{"compound": "triclinic Ta4BaS8", "space_group": "P-1", "method": "r²SCAN+rVV10", "area-normalized exfoliation energy [meV Å⁻²]": 25.3, "exfoliation energy [meV per atom]": 38, "monolayer DOS at E_F [per eV per atom]": 0.36, "Φ_monolayer [eV]": 5.89, "layer thickness z_max − z_min from atomic coordinates [Å]": 10.85}
{"compound": "SrP2", "space_group": "P21/c", "system": "Se on P's site, site 4e at 0.29 0.63 0.93", "method": "HSE06 hybrid DFT", "remark": "further charges may be stable", "(+/−) thermodynamic transition level above the valence band edge [eV]": 0.74, "(+/−) thermodynamic transition level below the conduction band edge [eV]": 0.71}
{"compound": "orthorhombic VCu2RbS4", "space_group": "Ama2", "system": "vanadium-site vacancy (v(V))", "method": "HSE06 hybrid DFT", "remark": "further charges may be stable", "(+/0) thermodynamic transition level above the valence band edge [eV]": 0.32, "(+/0) thermodynamic transition level below the conduction band edge [eV]": 1.83, "(0/−) thermodynamic transition level above the valence band edge [eV]": 1.42, "(0/−) thermodynamic transition level below the conduction band edge [eV]": 0.73}
{"compound": "BaVO2(SeO3)F", "space_group": "Pbca", "system": "(100) surface, ending in O over V", "method": "r2SCAN meta-GGA", "outward displacement of the outermost O atoms relative to the slab centre [Å]": 0.03}
{"compound": "cubic AlGa7Sb8", "space_group": "F-43m", "system": "neutral Ga-site vacancy (V(Ga)), site 4a at 0 0 0, Ga-rich", "method": "r²SCAN+rVV10", "energy of formation [eV]": 2.2}
{"compound": "hexagonal GaI3O9", "space_group": "P63", "system": "F at the O position (F(O)), site 6c at 0.05 0.22 0.89, in equilibrium with the phases into which the crystal would decompose", "method": "r²SCAN with HSE06 band edges", "midgap formation energy [eV]": 1.04}
{"compound": "orthorhombic TiIn2O5", "space_group": "Pnma", "system": "Al at the Ti position (Al(Ti))", "method": "r²SCAN with HSE06 band edges", "remark": "further charges may be stable", "number of unpaired electrons (q = +2)": 1, "number of unpaired electrons (q = 0)": 1, "number of unpaired electrons (q = -1)": 0.00}
{"compound": "hexagonal Zn3Ni2Sc3", "space_group": "P-62m", "system": "(10-10) surface, Zn-terminated, with Ni beneath and, on the other side, ScZn-terminated, with Zn beneath", "method": "r2SCAN meta-GGA", "averaged surface energy E_surf [J m⁻²]": 1.53, "isotropic part of the mean tensile surface stress [N/m]": 0.5}